Crystal  Theory  Remark  Result
Pt (100) (Fm-3m) on Lu2O3 (100) (Ia-3)  r2SCAN+rVV10  this method failed a lab check: work of separation  work of separation (WoS) 1.70 J/m²
P63mc PbI2(0001) on R-3m KSmS2(10-14)  r2SCAN+rVV10  -  work of separation (WoS) 0.246 J/m²; minimum distance across the interface d_min 3.49 Å; interface dipole Δ -0.0123 eV
Ag3PSe4 (010) (Pmn2_1) on ThO2 (111) (Fm-3m)  r2SCAN+rVV10  -  work of separation (WoS) 0.565 J/m²; minimum distance across the interface d_min 2.33 Å; interface dipole Δ 0.964 eV
Mo (110)/TaN (10−10) (tungsten carbide type) interface  r2SCAN+rVV10  -  interfacial cleavage energy 3.62 J/m²; work of adhesion W_ad (at most 2γ_metal) 3.62 J/m²; contact angle 85.8 °; vertical distance across the interface 1.84 Å
Cs (110) (Im-3m) on Ni3B (010) (Pnma)  r2SCAN+rVV10  -  work of separation (WoS) 1.13 J/m²; minimum distance across the interface d_min 3.01 Å; contact potential difference -2.24 eV
TbHg (110) (Pm-3m) on AlNbO4 (110) (C2/m)  r2SCAN+rVV10  this method failed a lab check: work of separation  work of separation (WoS) 1.90 J/m²
HfSiS (001) (P4/nmm) on BaSe (100) (Fm-3m)  r2SCAN+rVV10  this method failed a lab check: work of separation  work of separation (WoS) 0.358 J/m²
Fm-3m Ir(111) on Pm-3m ZrRu(100), fit 3  r2SCAN+rVV10  -  work of separation (WoS) 5.40 J/m²; minimum distance across the interface d_min 2.61 Å; contact potential difference 1.41 eV
P63/mmc TaS2(0001) on Fm-3m ZrC(100)  r2SCAN+rVV10  -  work of separation (WoS) 0.969 J/m²; minimum distance across the interface d_min 2.78 Å; contact potential difference 1.96 eV
Pna21 MgSiN2(010) on P43212 ZnP2(001)  r2SCAN+rVV10  -  work of separation (WoS) 1.25 J/m²; minimum distance across the interface d_min 1.97 Å; interface dipole Δ 0.103 eV
SrSn2As2 (0001) (R-3m) on MgF2 (100) (P4_2/mnm)  r2SCAN+rVV10  this method failed a lab check: work of separation  work of separation (WoS) 0.176 J/m²
TaS2 (0001) (P6_3/mmc) on Hf (0001) (P6_3/mmc)  r2SCAN+rVV10  -  work of separation (WoS) 3.39 J/m²; minimum distance across the interface d_min 2.51 Å; contact potential difference 1.49 eV
HgF2 (110) (Fm-3m) on CuBSe2 (101) (I-42d)  r2SCAN+rVV10  -  work of separation (WoS) 1.13 J/m²; minimum distance across the interface d_min 1.35 Å; interface dipole Δ 0.611 eV
C (100) (Fd-3m) on ZnSiN2 (010) (Pna2_1)  r2SCAN+rVV10  -  work of separation (WoS) 4.39 J/m²; minimum distance across the interface d_min 1.52 Å; interface dipole Δ 1.64 eV
Ca2Ta2O7 (100) (Fd-3m) on TlAlF4 (001) (P4/mmm)  r2SCAN+rVV10  -  work of separation (WoS) 1.16 J/m²; minimum distance across the interface d_min 2.19 Å; interface dipole Δ 1.33 eV
Bi (0001)/SnO2-terminated cubic perovskite-type BaSnO3 (001) interface  r2SCAN+rVV10  this method failed a lab check: a work of adhesion's change between two substrates  interfacial cleavage energy 0.740 J/m²; contact angle 0 °
MoS2 (0001) (P6_3/mmc) on Al5C3N (0001) (P6_3/mmc)  r2SCAN+rVV10  -  work of separation (WoS) 0.774 J/m²; minimum distance across the interface d_min 2.59 Å; interface dipole Δ 0.856 eV
Li (100) (Im-3m) on Ti9Se2 (010) (Pbam)  r2SCAN+rVV10  -  work of separation (WoS) 1.43 J/m²; minimum distance across the interface d_min 2.54 Å; contact potential difference -0.954 eV
Co2FeAl (111) (Fm-3m) on CaF2 (111) (Fm-3m)  r2SCAN+rVV10  this method failed a lab check: work of separation  work of separation (WoS) 1.21 J/m²
BeO (11-20) (P6_3mc) on CdCN2 (11-20) (R-3m)  r2SCAN+rVV10  -  work of separation (WoS) 0.673 J/m²; minimum distance across the interface d_min 1.82 Å; interface dipole Δ 0.471 eV
Al (110) (Fm-3m) on BiS2 (110) (C2/m)  r2SCAN+rVV10  this method failed a lab check: work of separation  work of separation (WoS) 1.20 J/m²
K2HgO2 (001) (I4/mmm) on BaSrTi2O6 (110) (I4mm) [perovskite (100)]  r2SCAN+rVV10  -  work of separation (WoS) 1.83 J/m²; minimum distance across the interface d_min 2.11 Å; interface dipole Δ -4.19 eV
InSe (0001) (R3m) on CaZn2P2 (0001) (P-3m1)  r2SCAN+rVV10  -  work of separation (WoS) 0.449 J/m²; minimum distance across the interface d_min 2.77 Å; interface dipole Δ -0.579 eV
Au (110) (Fm-3m) on Mo5Ge3 (110) (I4/mcm), coincidence cell 2  r2SCAN+rVV10  -  work of separation (WoS) 2.95 J/m²; minimum distance across the interface d_min 2.55 Å; contact potential difference 0.626 eV
MgI2 (0001) (P-3m1) on V2O5 (001) (P2_1/m)  r2SCAN+rVV10  -  work of separation (WoS) 0.165 J/m²; minimum distance across the interface d_min 3.22 Å; interface dipole Δ -0.763 eV
Pt (100) (Fm-3m) on MnGa (001) (P4/mmm), coincidence cell 2  r2SCAN+rVV10  -  work of separation (WoS) 5.10 J/m²; minimum distance across the interface d_min 2.44 Å
MgTe (10-10) (P6_3mc) on Ba2TiO4 (001) (P2_1/c)  r2SCAN+rVV10  -  work of separation (WoS) 1.14 J/m²; minimum distance across the interface d_min 1.95 Å; interface dipole Δ 3.31 eV
Co2MnGe (110) (Fm-3m) on SrTiO3 (100) (Pm-3m), coincidence cell 3  r2SCAN+rVV10  this method failed a lab check: work of separation  work of separation (WoS) 1.57 J/m²
Fm-3m CaS(100) on P4/nmm LaOF(001)  r2SCAN+rVV10  -  work of separation (WoS) 1.42 J/m²; minimum distance across the interface d_min 2.19 Å; interface dipole Δ -1.29 eV
Se (10-10) (P3_121) on BAsO4 (100) (I-4)  r2SCAN+rVV10  -  work of separation (WoS) 0.162 J/m²; minimum distance across the interface d_min 2.80 Å; interface dipole Δ -0.00880 eV
Fm-3m CaS(100) on I4/mmm Rb2HgO2(001)  r2SCAN+rVV10  -  work of separation (WoS) 0.513 J/m²; minimum distance across the interface d_min 2.69 Å; interface dipole Δ 3.55 eV
SiO2 (001) (P4_12_12) on CuBS2 (101) (I-42d)  r2SCAN+rVV10  -  work of separation (WoS) 0.621 J/m²; minimum distance across the interface d_min 1.37 Å; interface dipole Δ -0.222 eV